Computed values

Calculations on the band of the O-H stretch of weakly hydrogen-bonded OH bonded to Si (the higher in wavenumber of 2 such; 2 modes per cell) at the reacting site before the step O-SiMe3* + Si2Cl6 → O-Si(SiCl3)Cl2* + SiMe3Cl (earlier: SiMe3(NMe2) binds at O-H and loses NMe2 as HNMe2; SiCl3 = trichlorosilyl) on (101)-oriented alpha-cristobalite SiO$_{2}$ with 4.9 Q3 Si-OH surface sites per nm² (cell area 1.6 nm²) with PBEsol yield a mean length of the stretching bonds of 0.980 Å. Calculations on the band of the Si-H stretch of SiH bonded to three Si (4 modes per cell) at the reacting site after the step Si-H* + Ru(EtCp)(dmpd) → Si-Ru(EtCp)* + Hdmpd (dmpd = 2,4-dimethylpentadienyl) on H-passivated Si(100)-2×1 surface made up of H–Si–Si–H dimers (cell area 1.2 nm²) with r2SCAN+rVV10 (remark: the product may have lower forms) yield a mean length of the stretching bonds of 1.496 Å and a Cartesian force constant between the bond's two atoms (along the bond) of 15.7 eV/Å². Calculations on the band of the O-H stretch of hydrogen-bonded OH bonded to two Al (the lower in wavenumber of 2 such; one mode per cell) at the reacting site after the step O-H* + SiPh(OMe)3 → O-SiPh(OMe)2* + MeOH on hydroxylated α-Al$_{2}$O$_{3}$(0001) (15.3 bridging OH/nm²) (cell area 1.4 nm²) with r2SCAN+rVV10 (remark: the product may have lower forms) yield a mean length of the stretching bonds of 0.968 Å, a Cartesian force constant between the bond's two atoms (along the bond) of 44.6 eV/Å² and a hydrogen-bond length from H to O of 1.77 Å. With rev-vdW-DF2, we obtain for the band of the symmetric N-H stretch of NH2 bonded to Si (one mode per cell) at the reacting site after the step Ru(chd)(CO)3 → Ru(chd)(CO)2* + CO (chd = 1,3-cyclohexadiene) on β-Si$_{3}$N$_{4}$(0001) with 6.0 NH$_{2}$/nm² and 6.0 NH/nm² (cell area 1.5 nm²) (remark: the product may have lower forms) a mean length of the stretching bonds of 1.024 Å. Calculations on the band of the antisymmetric C-H stretch of CH3 bonded to C (2 modes per cell) at the reacting site after the step O-H* + Si(nPr)Cl3 → O-Si(nPr)Cl2* + HCl on hydroxylated monoclinic HfO$_{2}$($\bar{1}$11) slab carrying 2.3 bridging and 2.3 terminal OH groups per square nanometer (cell area 1.3 nm²) with rev-vdW-DF2 (remark: the product may have lower forms) yield a mean length of the stretching bonds of 1.102 Å.